Calculated properties

Within DFT (r2SCAN), YbMnSi (space group Pnma, No. 62) is found to have a total magnetic moment per atom of 0.0 μ_B/atom.
BaPt$_{5}$ (space group P6/mmm, No. 191) was studied in DFT (r2SCAN), where its average volume per atom equals 19 Å^3/atom.